{"formula": "AgScMo2O8", "sg": "P-3m1", "xc": "r2SCAN shifted to the HSE06 gap", "n∞": 1.98, "ε_inf": 3.92, "n at 589 nm": 2.03, "long-wavelength refractive-index anisotropy": 0.027, "optical birefringence at 589 nm": 0.021, "νd": 27}
{"formula": "Sc6IrAs2", "sg": "P-62m", "xc": "r2SCAN", "calculated energy band gap [eV]": 0.00}